Calculated properties

ωB97X-D3(BJ) gives gaseous As(SH)3⁺ (doublet, cation of: tris(sulfanyl)arsine) a zero point energy (ZPE) of 0.814 eV, a harmonic wavenumber of the lowest-frequency vibration of 124 1/cm and a highest harmonic frequency of 2714 1/cm.

r²SCAN+rVV10 gives one NH3 molecule in organosilicate glass (SiCOH) with CH3/Si = 1 (Si22C22O33H66 model) (at one cell's bottleneck, centred 1.79 Å from the nearest atom of the undisturbed glass, closest contact H to H 2.21 Å, at the transition state) (remark: the glass is a bond-switching model; what the saddle joins is unconfirmed; the barrier is only a lower bound for its path; a lower path may be missing) a rigid-host harmonic ω_max of the guest of 3560 1/cm, a guest harm. vib. freq. (2nd highest, glass fixed) of 3560 1/cm, a guest harm. vib. freq. (3rd highest, glass fixed) of 3440 1/cm, an ω_harm of the guest (4th highest mode, fixed host) of 1640 1/cm, an ω_harm of the guest (5th highest mode, fixed host) of 1640 1/cm and an ω_harm of the guest (6th highest mode, fixed host) of 1060 1/cm.

transition-state theory on ωB97M-V//r²SCAN+rVV10 predicts that the reaction Si-H* + SiHCl3 → Si-SiCl3* + H2 on Si(110):H with one Si–H bond per top-layer atom (1.25 nm² cell, gas at 10 Pa) (remark: r2SCAN+rVV10 missed its lab check on sticking probabilities; with estimated vibrations) has a log10 of the site-normalized net reaction rate in s⁻¹ at 150 °C, with competing channels neglected of -30.9, a log10 of the site-normalized net reaction rate in s⁻¹ at 250 °C, with competing channels neglected of -25.0, a log10 of the site-normalized net reaction rate in s⁻¹ at 350 °C, with competing channels neglected of -21.0 and a log10 of the site-normalized net reaction rate in s⁻¹ at 450 °C, with competing channels neglected of -18.0.

DD-RSH-CAM gives La on Ce's site in ceria (CeO2) (Fm-3m) a nearest-neighbour La–O distance, charge state -1 of 2.47 Å and a magnitude of the La displacement from its lattice site for defect charge -1 of 0.00 Å.

PBEsol ΔSCF on r²SCAN+rVV10 geometries gives a C atom (in C7H12HfNS; bonded to H, 2 C and Hf; one of 5 alike) of the adsorbed product of the step O-Hf(C5H5)(NMe2)2* + H2S → O-Hf(C5H5)(NMe2)(SH)* + HNMe2 (earlier: HfCp(NMe2)3 binds at O-H and loses NMe2 as HNMe2) on α-cristobalite SiO2(101) with 4.9 single silanols per nm² (coverage 0.61 per nm²) (remark: not checked against measurements; the product may have lower forms) a C 1s ΔBE relative to C bound to H, 2 C and Hf in gaseous CpHf[N(CH3)2]3 of 0.44 eV.

LAK on r²SCAN geometries predicts that a Zn atom (bonded to 5 O; 3.44 Å from the defect) at an O vacancy holding one H (charge -1; as H on metal; the missing O was bonded to 1 In, 1 Ga and 2 Zn; nearest metals Zn at 1.6 Å, In at 1.6 Å, Zn at 2.1 Å, Zn at 2.4 Å and Ga at 2.9 Å) in amorphous In-Ga-Zn oxide (In:Ga:Zn = 1:1:4) (remark: such values missed their lab check; a learned potential made the glass; it may ionize in a larger cell; metals trap two of the electrons, and in HSE06 such forms are almost never as stable as charge +1; the sign means little, as η is near 1) has a QCC C_Q for Zn-67 of 22.9 MHz.

HSE06 ΔSCF on r²SCAN geometries predicts that an O atom (neighbours In at 2.09 Å (which has 5 O), In at 2.13 Å (6 O), In at 2.13 Å (5 O), In at 2.58 Å (6 O); 2.78 Å from the defect) at an O vacancy holding two H (charge 0; as two H on metals; the missing O was bonded to 4 In; nearest metals In at 2.0 Å, In at 2.2 Å, In at 2.3 Å, In at 2.6 Å and In at 3.7 Å) in amorphous In2O3 (remark: not checked against measurements; a learned potential made the glass) has an O 1s core-level binding energy shift relative to the O average in the defect-free film of -0.02 eV.

PBEsol on r²SCAN geometries predicts that an interstitial Ga atom in fluorinated silicate glass (SiOF) containing 7% F (charge +1, Fermi level at mid-gap, mean over cells' lowest sites) (remark: not checked against measurements; the glass is a bond-switching model) has a solution energy with respect to elemental bulk Ga of 0.97 eV and a solution energy relative to a free Ga atom of -2.09 eV.

rev-vdW-DF2 gives solid CH3GeNO (SMILES O=C=[N][GeH3]) (molecular crystal, space group Pnma, 4 formula units per primitive cell) a calculated density of 2.145 g/cm^3, a minimum cell length of 6.559 Å, an intermediate lattice parameter of 6.965 Å, a largest lattice constant of 7.977 Å and a wavenumber of the softest optical mode at Γ of 26 1/cm.

r²SCAN+rVV10 predicts that a free-standing (101) film of 5 cation layers cut from non-polar orthorhombic (Pbcn) ZrO2 (indexed on a 5.0 × 5.6 × 5.2 Å cell, bare) (remark: not checked against measurements; the Pbcn crystal isn't quite a minimum; the film left that phase as it relaxed, and what it became depends on the search) has a ⟨dM–O⟩ for μ_2-O at the higher-E_vac surface of 2.00 Å, an average Bader charge of O bonded to 2 cations at the surface with the higher vacuum level of -1.23 e, a ⟨dM–O⟩ for μ_3-O at the higher-E_vac surface of 2.11 Å and an average Bader charge of O bonded to 3 cations at the surface with the higher vacuum level of -1.31 e.

rev-vdW-DF2 predicts that the sublimation 1/2 Ga2(C7H17N2O)2(Me)4(s) → GaC9H23N2O(g) (C7H17N2O has SMILES CN(C)CC([O-])CN(C)C) (molecular crystal, space group P-1, 1 formula unit per primitive cell, hypothetical packing copied from the In analogue, an ordered model of a disordered crystal) (remark: this method missed its lab check on differences between like compounds; this functional's sublimation energies depend on the pseudopotentials) has a ΔE_sub (static, no vibrations) of 114.6 kJ/mol and a heat of sublimation at 298 K (approximated as static energy − 2RT) of 109.6 kJ/mol.

r²SCAN+rVV10 gives the etch step *Ga + *NH2 + HF(g) → *Ga-F + NH3(g) (HF turning NH2 into NH3; once the site has reacted with 2 HF) on clean GaN(10-10) surface (0.99 nm² cell) a ΔZPE‡ (relative to the adsorbed state) of -0.14 eV, a vibrational zero-point correction to the saddle-point energy relative to the infinitely separated reactants of -0.06 eV, a ZPE correction to E_ads (before reaction) of 0.08 eV and a zero-point correction ΔE_ZPE to the energy of reaction from isolated reactants to isolated products of -0.05 eV.

HSE06+rVV10 on r²SCAN+rVV10 geometries gives Fe adatom on free-standing 1H-MoS2 monolayer with a θ = 21.8° 5-7 tilt GB featuring Mo-Mo bonds (remark: the same calculation in r2SCAN+rVV10 missed its lab check) a depth of the deepest binding site below the free-atom energy (positive if bound) of 4.05 eV, an ETS − E_free atom for penetration through the sheet of -3.14 eV, a most favorable site energy, adatom on the perfect sheet as reference of -3.02 eV and a transition-state energy for passing through the sheet, relative to an adatom on the pristine sheet of -2.11 eV.

r²SCAN+rVV10 gives a free-standing (110) film of 5 cation layers cut from polar orthorhombic (Pca21) HfO2 (polar axis c, bare) (remark: the same calculation in HSE06 missed its lab check; the k-mesh can miss a band edge) an IP (bulk VBM, higher-vacuum-level side) of 6.34 eV and an ionization energy (IE) from the bulk VBM to the lower of the two faces' vacuum levels of 6.25 eV.

r²SCAN+rVV10 predicts that the reaction Si-N + NH3 → Si-NH2 + H-N of one molecule with one Si-N bond in amorphous SiBCN with 8% H (modelled as Si28B24N54C8H10) (at one 1.67 Å bond picked as typical, with the attacked Si bonded to 3 N and 1 C, and the leaving N to 3 Si at angles of 124° and 140° to the bond) (remark: barely checked against measurements; the glass is a bond-switching model; other bonds change too; this glass's gap and easiest reactions may be those of defects; probably about 0.2 eV too low, to judge by coupled cluster on molecules; the attacked bond doesn't fully break) has a ΔE‡ (relative to the separated gas molecule and glass) of 4.15 eV and a barrier height from the molecule's lowest-energy configuration adjacent to the bond of 1.45 eV.

PBEsol gives Sn-substituted perovskite SrTiO3 (5 Sn on Ti sites per 8 formula units) (one quasi-random cell, stress-free, space group P1, pseudocubic axes a ≤ b ≤ c, single domain at 0 K and fixed strain) (remark: not checked against measurements; the cell is polar, so this may be a frozen ferroelectric's response; omits the quantum motion that keeps real SrTiO3 non-polar) a dielectric constant along b between fields of ±1 MV/cm of 33.4, an electric-field-induced polarisation at 1 MV/cm along the stiffer of +b and −b of 2.58 μC/cm², an energy stored per unit volume in a 1 MV/cm field along the stiffer of the ±b directions of 1.27 J/cm³, a P_ind along b at 1 MV/cm (softer field polarity) of 3.15 μC/cm² and a Wst (1 MV/cm, E ∥ b, softer sense) of 1.67 J/cm³.

ωB97M-V//ωB97X-D3(BJ) predicts that gaseous SiCl2I (name: dichloroiodosilyl radical) has a Si 3s AO contribution to the excess-electron MO (optimized anion) of 27 %, a Si 3p AO contribution to the excess-electron MO (optimized anion) of 26 %, an I 5p AO contribution to the excess-electron MO (optimized anion) of 24 %, a Cl 3p AO contribution to the excess-electron MO (optimized anion) of 20 % and a root-mean-square radius of the excess electron's orbital at the optimized anion geometry of 2.2 Å.

HSE06 gives hydrogen interstitial close to the amorphous Al2O3/amorphous SiO2 interface (1.5 Å into the amorphous SiO2 from interface 2, bonded to 1 O at charge +1, bonded to 1 Al at charge -1) (remark: one site in one model; a metastable level; the H stays a proton, with its electrons on the stack's own atoms; this method missed its lab check; includes rebonding) an E − EV of amorphous Al2O3 for the vertical 0 → +1 transition of 1.90 eV, an E_relax after vertical transition (0 → +1) of 3.41 eV and a mass-weighted structural difference between the equilibrium geometries in charge states +1 and 0 of 7.7 amu^½ Å.

PBEsol predicts that polar orthorhombic (Pca21) Hf0.5Zr0.5O2 with B on 6.25% of the cation sites and compensating vacancies on 1.56% of the O sites (stress-free, one quasi-random Hf15Zr15B2O63 cell, uniform polarization reversal through the tetragonal structure) (remark: the same calculation in r2SCAN+rVV10 missed its lab check; the tetragonal structure is distorted; real films switch at far lower fields) has a theoretical intrinsic coercivity from the steepest slope of the polarization-reversal path, forward of 52.2 MV/cm and an Ec (intrinsic, max. path slope, backward) of 23.5 MV/cm.

rev-vdW-DF2 gives the C(CH)CHCHCHCH ring adsorbed on Ir(211) a sum of net atomic Bader charges over the adsorbate of -0.32 e, an adsorption-induced work function change at a coverage of one adsorbate per 1.09 nm² of -0.82 eV and an ω_max of the adsorbate (harmonic) of 3105 1/cm.

rev-vdW-DF2 gives the reaction Ti(N(CH3)2)3(Cp)* → Ti(N(CH3)2)2(Cp)* + N(CH3)2* on N/Ti-terminated TiN(100) (remark: this method missed its lab check) a forward activation barrier from the adsorbed reactant of 1.01 eV and an apparent activation energy relative to the gas-phase reactant of 0.13 eV.

transition-state theory on HSE06-D3(BJ)//r²SCAN+rVV10 gives the reaction Ge2H6 → GeH2(GeH3)* + H* on H/Ge(100)-(2×1) at one H per dimer atom (1.28 nm² cell, gas at 10 Pa) (remark: r2SCAN+rVV10 missed its lab check on sticking probabilities; with estimated vibrations) a log10 of the site-normalized net reaction rate in s⁻¹ at 150 °C, with competing channels neglected of -16.4, a log10 of the site-normalized net reaction rate in s⁻¹ at 250 °C, with competing channels neglected of -13.0, a log10 of the site-normalized net reaction rate in s⁻¹ at 350 °C, with competing channels neglected of -10.7 and a log10 of the site-normalized net reaction rate in s⁻¹ at 450 °C, with competing channels neglected of -9.0.

ωB97M-V//ωB97X-D3(BJ) gives the gas-phase reaction SiH(NH2)⁻ → Si(NH2)⁻ + H (remark: not checked against measurements; a ground state's spin is unsure; more diffuse functions might bind the anion more; the ion is at best metastable) an energy of dissociation at 0 K of 3.16 eV.

transition-state theory on RPBE//r²SCAN+rVV10 gives the reaction H* + H* → H2(g) (recombinative desorption) at the two atoms of one dimer (Si-H and Sn-H) on H-terminated Si(001)-(2×1) (2.36 nm² cell) (remark: r2SCAN+rVV10 missed its lab check on barriers; a higher saddle may lie on the way; the surface rearranged as it relaxed) a decadic logarithm of the kinetic constant for passing over the barrier, k in s⁻¹, at 400 °C of 1.2, a decadic logarithm of the kinetic constant for passing over the barrier, k in s⁻¹, at 600 °C of 4.0, a decadic logarithm of the kinetic constant for passing over the barrier, k in s⁻¹, at 800 °C of 5.8 and a decadic logarithm of the kinetic constant for passing over the barrier, k in s⁻¹, at 1000 °C of 7.0.

ωB97M-V/C-PCM//B3LYP-D4 predicts that aqueous-phase silicon–oxygen bond scission by HF in silicon oxynitride modeled as the Si(NHSiH3)(OSiH3)(OH)-OSiH3 cluster (3 further explicit waters, etchant at 1 mol/L, associative path) (remark: this method missed its lab check; the change with temperature is unreliable) has a log10 of the per-bond transition state theory rate in s⁻¹ at 80 °C in 1 M etchant of 1.6.

ωB97X-D3(BJ) predicts that gaseous PH2(NCO)⁺ (doublet, cation of: (isocyanato)phosphine) has a q_Hirshfeld(P) of 0.60 e, a q_Hirshfeld per H atom of 0.10 e, a Hirshfeld charge on the isocyanato ligand of 0.20 e, an integrated spin density on the P atom (Hirshfeld partitioning) of 0.66, a Hirshfeld Nα − Nβ for each H atom of 0.05 and a Hirshfeld spin population on the isocyanato ligand of 0.24.

ωB97M-V//ωB97X-D3(BJ) predicts that the gas-phase dissociation TiCpF3⁺ → TiF3⁺ + Cp (remark: not checked against measurements) has an energy of dissociation at 0 K of 3.07 eV.

transition-state theory on r²SCAN+rVV10 gives the reaction [C2F3O2]* + Ru(EtCp)2 → EtCp* + [C2F3O2]Ru(EtCp) (Ru(EtCp)2 = bis(ethylcyclopentadienyl)ruthenium) at a full inhibitor layer of CF3COOH (bound by CF3COOH + NH2* → C2O2F3* + NH3; 3.4 per nm²), less one molecule per cell, on amorphous Si3N4 with surface densities of 4.3 NH2 and 4.3 NH per nm² (1.16 nm² cell, gas at 10 Pa) (remark: not checked against measurements; from a constrained structure, not a true saddle; its edge-sharing tetrahedra may be unusually reactive; one patch of a glass that a learned potential made; the slab has a lower form; with estimated vibrations) a base-10 logarithm of the Arrhenius A factor for reaction from the adsorbed precursor state in s⁻¹ at 250 °C of 12.9 and a decadic logarithm of the rate coefficient in s⁻¹ for reaction out of the adsorbed state at 250 °C of -34.9.

r²SCAN-D4//ωB97X-D3(BJ) predicts that the gas-phase insertion ZrCl4 + SiH2 → Zr(SiH2Cl)Cl3 (remark: the same calculation in ωB97M-V missed its lab check on transition metals' reaction enthalpies; the bond is only partly broken in the product) has a H(products) − H(reactants) at 298 K of -146.1 kJ/mol.

rev-vdW-DF2//r²SCAN+rVV10 predicts that the reaction Hf(NMe2)4 → C8H23HfN4* + H* (by C-H scission; Hf(NMe2)4 = tetrakis(dimethylamido)hafnium) at a full inhibitor layer of butanal (bound by butanal → C4H7O* + ½ H2; 5.9 per nm²), less one molecule per cell, on bare Mo(110) surface (1.54 nm² cell) (remark: not checked against measurements; a product has no bond to the surface, and might desorb) has an energy of the adsorbed products relative to the separated reactants of 0.50 eV.

r²SCAN+rVV10 predicts that the reaction P-O + HF → P-F + H-O of one molecule with one P-O bond in glassy phosphosilicate network of composition Si32P4O74 with 0.125 P atoms per Si (at the bond with the lowest transition state found) (remark: barely checked against measurements; the glass is a bond-switching model; probably about 0.2 eV too low, to judge by coupled cluster on molecules; a higher saddle may lie on the way; the molecule is no longer intact at the start; the H passes by way of another atom) has a barrier height from the molecule's lowest-energy configuration adjacent to the bond of 0.76 eV.

HSE06+D3(BJ) predicts that an O dangling bond with three Hf back bonds close to the interface of amorphous HfO2 on monolayer MoS2 (1.8 Å into the amorphous HfO2 from interface 1, total charge 0, reaction: O-H + H′2 → O-H′ + HH′) (remark: one path at one site in one model; not checked against measurements) has an activation energy of the forward reaction of 0.89 eV, an energy of the transition state relative to the final state of 0.79 eV and a total-energy change from initial to final state of 0.09 eV.